First-principles data

clean Si(111)-2×2 with adatoms, reaction Si2H6(g) → SiH3* + SiH3* (dissociative adsorption; SiH3 goes to the Si adatom and SiH3 to the Si rest atom) at an adatom and the nearest rest atom (bare Si and bare Si), 1.54 nm² cell by HSE06-D3(BJ)//r2SCAN+rVV10 (remark: not checked against measurements) -> ΔE_ads before reaction (negative if bound) -0.54 eV, energy change on going from the separated reactants to the product -2.44 eV
bare β-Si3N4(0001) slab, etch step COF2(g) → COF (on 1 N and 1 Si) + F (on 1 Si) (COF2 breaking its C-F bond), 1.50 nm² cell by rev-vdW-DF2//r2SCAN+rVV10 (remark: not checked against measurements; the path starts from an adduct; the surface is metastable, as it has a lower form) -> energy of adsorption before reaction (negative = favourable) -2.91 eV
clean Ge(001)-2×1, reaction C2H2(g) → C2H2* (addition to dangling bonds; one C atom bonds to each site) at the two atoms of one dimer (bare Ge and bare Ge), 2.56 nm² cell by HSE06-D3(BJ)//r2SCAN+rVV10 (remark: not checked against measurements) -> ΔE_ads before reaction (negative if bound) -0.56 eV, energy change on going from the separated reactants to the product -2.05 eV
α-cristobalite SiO2(101) surface with 4.9 single silanols/nm², etch step (*O)2SiF2 + PF5(g) → (*O)SiF3 + *OPF4 (PF5 breaking the Si-O back bond; once the site has reacted with 1 HF), 1.63 nm² cell by RPBE//r2SCAN+rVV10 (remark: not checked against measurements) -> energy of adsorption before reaction (negative = favourable) 0.20 eV, E_rxn (product minus isolated reactants) 1.51 eV, energy of reaction from isolated reactants to product at the most favorable site sampled 1.35 eV
bare Ge(001)-2×1 surface, reaction AsH3(g) → AsH2* + H* (dissociative adsorption; AsH2 goes to the Si atom and H to the Ge atom) at the two atoms of one dimer (bare Ge and bare Si), 2.56 nm² cell by rev-vdW-DF2//r2SCAN+rVV10 (remark: not checked against measurements) -> ΔE_ads before reaction (negative if bound) -0.73 eV, energy change on going from the separated reactants to the product -1.64 eV
amorphous InGaZnO4 with a surface OH concentration of 6.9 per nm², reaction O-Ta(NMe2)4* + H2O → O-Ta(NMe2)3(OH)* + HNMe2 (co-reactant's ligand exchange; following O-H* + Ta(NMe2)5 → O-Ta(NMe2)4* + HNMe2; the grafted Ta is bonded to two O of the surface), 1.16 nm² cell by HSE06-D3(BJ)//r2SCAN+rVV10 (remark: not checked against measurements; one patch of a glass that a learned potential made) -> ΔE_ads before reaction (negative if bound) -0.87 eV, E(separated products) − E(separated reactants) -0.67 eV, energy of reaction from isolated reactants to adsorbed products, before any product desorbs -0.92 eV, product desorption energy 0.25 eV
surface-fluorinated bixbyite In2O3(111) (F coverage: 3.4 atoms/nm²), ligand transfer F* + SiHCl(CH3)2 → Cl* + SiHF(CH3)2, which hands Cl to a top In atom (originally bonded to 3 O and 3 F), 1.78 nm² cell by rev-vdW-DF2//r2SCAN+rVV10 (remark: not checked against measurements) -> adsorption energy of the reactant in the initial state, negative when bound -0.37 eV, energy of reaction between the separated reactants and the separated products -0.73 eV, energy of reaction from the isolated reactants to the adsorbed products, without desorption -1.17 eV, E_des of the gaseous product 0.44 eV
amorphous Si2N2O surface bearing 1.7 NH2 groups, 3.4 OH groups and 3.4 NH groups per square nanometer, etch step (*NH)2(*O)Si(OH) + HF(g) → (*NH)(*O)SiF(OH) + *NH2 (HF breaking the Si-N back bond, with a neighbouring group of the surface as the proton's relay), at the Si that starts bonded to O at 1.62, O at 1.66, N at 1.70 and N at 1.73 Å, whose 1.70 Å bond breaks, 1.18 nm² cell by rev-vdW-DF2//r2SCAN+rVV10 (remark: not checked against measurements; one patch of a glass that a learned potential made; one site of one small amorphous model; the surface is metastable, as it has a lower form) -> energy of adsorption before reaction (negative = favourable) -0.81 eV, energy of reaction from isolated reactants to product at the most favorable site sampled -1.09 eV
otherwise H-covered Si0.75Ge0.25(001)-2×1, strained to the lattice of Si (−1.0%), reaction B2H6(g) → BH3* + BH3(g) (dissociative adsorption) at the two atoms of one dimer (bare Si and bare Si), 2.36 nm² cell by r2SCAN+rVV10 (remark: not checked against measurements; one random arrangement of the alloy) -> ΔE_ads before reaction (negative if bound) -0.27 eV, E(separated products) − E(separated reactants) -0.12 eV
H-terminated Si(001)-(2×1) apart from the reaction site, with one Ga atom in the nearest equivalent top-layer site not bonded to the reaction site, reaction B2H6(g) → BH3* + BH3(g) (dissociative adsorption) at the two atoms of one dimer (bare Si and bare Si), no H on Ga, 2.36 nm² cell by rev-vdW-DF2//r2SCAN+rVV10 (remark: not checked against measurements) -> ΔE_ads before reaction (negative if bound) -0.41 eV, E(separated products) − E(separated reactants) -0.04 eV
H-covered AlN(000-1), reaction H(g) + H* → H2(g) (abstraction by a radical) at a surface N atom, H on three top atoms in four, 1.00 nm² cell by r2SCAN+rVV10 (remark: not checked against measurements) -> ΔE_ads before reaction (negative if bound) -0.07 eV, E(separated products) − E(separated reactants) 0.06 eV, energy of reaction from isolated reactants to adsorbed products, before any product desorbs 0.00 eV, product desorption energy 0.06 eV
unmodified anatase TiO2(101), etch step HCl(g) → Cl (on 1 Ti) + H (on 1 O) (HCl splitting its H-Cl bond, starting over Ti and O), 1.16 nm² cell by rev-vdW-DF2//r2SCAN+rVV10 (remark: not checked against measurements) -> adsorption energy of the reactant in the initial state, negative when bound -0.49 eV, energy change from the separated reactants to the product -0.89 eV
4H-SiC(0001):H, reaction SiHCl(g) + H* → SiH2Cl* (insertion in a surface bond) at a surface Si atom, 0.98 nm² cell by ωB97M-V//r2SCAN+rVV10 (remark: not checked against measurements) -> ΔE_ads before reaction (negative if bound) -0.36 eV, energy change on going from the separated reactants to the product -1.82 eV
α-AlF3(01-12) + 1 AlF3, ligand transfer F* + AlCl(CH3)2 → CH3* + AlFCl(CH3), which hands CH3 to the added Al atom (originally bonded to 5 F; already with 2 CH3 in place of as many F), 1.92 nm² cell by rev-vdW-DF2//r2SCAN+rVV10 (remark: not checked against measurements) -> adsorption energy of the reactant in the initial state, negative when bound -1.96 eV
OH-covered wurtzite ZnO(0001) with 5.6 bridging OH groups per nm², reaction O-ZnEt* + OH → O-Zn(OH)* + Et (ligand's substitution by a radical; following O-H* + ZnEt2 → O-ZnEt* + C2H6; the grafted Zn is bonded to one O and one OH of the surface), 1.08 nm² cell by rev-vdW-DF2//r2SCAN+rVV10 (remark: not checked against measurements; the polar slab has an unscreened field; the surface has already gained unpaired spins) -> ΔE_ads before reaction (negative if bound) -2.36 eV
GaAs(110) clean surface, reaction SiH4(g) → SiH3* + H* (dissociative adsorption; SiH3 goes to the As atom and H to the Ga atom) at two bonded surface atoms (bare Ga and bare As), 1.35 nm² cell by r2SCAN+rVV10 (remark: not checked against measurements) -> ΔE_ads before reaction (negative if bound) -0.35 eV, energy change on going from the separated reactants to the product -0.68 eV
HfF4(100) with one added HfF4 unit, ligand transfer F* + AlCl(CH3)2 → Cl* + AlF(CH3)2, which hands Cl to the added Hf atom (originally bonded to 6 F), 1.52 nm² cell by r2SCAN+rVV10 (remark: not checked against measurements) -> adsorption energy of the reactant in the initial state, negative when bound -1.71 eV, energy of reaction between the separated reactants and the separated products 0.04 eV, energy of reaction from the isolated reactants to the adsorbed products, without desorption -1.94 eV, E_des of the gaseous product 1.98 eV
clean amorphous Al2O3 surface, ligand transfer O* + BF3 → O-BF2* + F*, which hands F to a top Al atom (originally bonded to 3 O), 1.11 nm² cell by rev-vdW-DF2//r2SCAN+rVV10 (remark: not checked against measurements; one patch of a glass that a learned potential made) -> adsorption energy of the reactant in the initial state, negative when bound -1.56 eV, energy change from the separated reactants to the product -2.19 eV
hydroxylated ZrO2 (monoclinic) (-111), 4.5 bridging OH/nm^2, reaction O-H* + Ti(NMe2)4 → O-Ti(NMe2)3* + HNMe2 (first ligand exchange), 1.33 nm² cell by RPBE//r2SCAN+rVV10 (remark: not checked against measurements) -> ΔE_ads before reaction (negative if bound) 1.79 eV, E(separated products) − E(separated reactants) 0.50 eV, ΔE_rxn from the separated reactants to the separated products, at the most favourable site found -0.68 eV, energy of reaction from isolated reactants to adsorbed products, before any product desorbs 1.64 eV, product desorption energy -1.14 eV